{"compound": "cubic boron nitride", "system": "vanadium incorporated on the boron sublattice, charge +1, spin 1/2, about D2d symmetry, nucleus: B with 4 N at 1.55 to 1.56 Å, 5.13 Å from the atom with the most spin, mean of 8 alike", "method": "r2SCAN on HSE06 geometries", "boron-11 quadrupole coupling constant (QCC) [MHz]": -0.09, "site spin magnetisation (Voronoi-cell integration) [electrons]": 0.000}